compound	space group	system	theory	remark	result
ScBi2FeO6	R3, rhombohedral	-	PBEsol0	not the ground state	largest local magnetic moment (spin contribution) 3.975 Bohr magnetons
Cs2Y2S3O	Pm, monoclinic	-	MS2	-	formation energy from the elements -2.16 eV per atom
LiZnN	F-43m	-	vdW-DF-C09	-	isotropic shear modulus μ (Hill approximation) 116.8 GPa; E_VRH 282.4 GPa; elastic modulus C11 355.0 GPa; elastic modulus C12 65.18 GPa; elastic modulus C44 101.1 GPa
In2Ga4Se3S3	-	2D slab, uniaxial ε = +3% along the shortest lattice translation	DFT-PBEsol	doubtful	d_min(Ga–first shell) 2.306 Å
GeSiCSn	Cm, monoclinic	5 GPa	AM05	-	volume 16.9 Å³ per atom
Fe2Co3Ni3	Pmc21, orthorhombic	-	DFT (LDA)	-	net magnetization 1.42 μB/atom
ZnGeNAs	P3m1, trigonal	2.5 GPa	DFT-PBE	-	a-axis lattice constant 3.508 Å; unit-cell edge length c 6.308 Å; density 5.605 g/cc; average nearest-neighbor distance ⟨dNN⟩ 2.127 Å; d_min(As–first shell) 2.405 Å; maximum first-shell bond length around arsenic 2.475 Å
ZrMoTe4	P-6m2, hexagonal	-	DFT (LDA)	-	volume 26.7 Å³ per atom
ordered W0.5Mo0.5N	P63/mmc, hexagonal	-	DFT-r2SCAN	doubtful: it includes the strain energy of another functional's geometry	formation energy from the elements -0.37 eV per atom
aktashite (Cu6Hg3As4S12)	-	uniaxial [0001] strain of -1.5%	r2SCAN0	-	calculated electronic band gap 2.19 eV
Ga4C	R-3m, rhombohedral	(0001) in-plane biaxial strain of -0.5%	DFT-r2SCAN	-	out-of-plane strain normal to (0001) 0.244 %
ordered Sn1.5Si0.5Pb	Cm, monoclinic	at the lattice parameters of Sn3Ge2Si	DFT-r2SCAN	-	DOS near EF (about ±0.2 eV) 0.502 states/eV per atom
La2NiAl8	P4/mmm, tetragonal	-	MACE-MPA-0 (machine-learned potential)	-	volume 20.0 Å³ per atom
ordered Hg0.5Mg0.5Se0.5Te0.5	R3m, rhombohedral	-	AM05	-	volume 30.9 Å³ per atom
LiCaLaHf3O9	P3m1, trigonal	-	DFT-PBE	-	volume 14.2 Å³ per atom
Cs2HgS	Fm-3m, cubic	-	PET-OMAD-S+D3(BJ) (machine-learned potential)	-	volume 32.7 Å³ per atom